First-principles data

DFT (r2SCAN) run on ZrIrP (Pnma), B substituting for P, 1 in 8 finished: substitution energy E_sub = 1.32 eV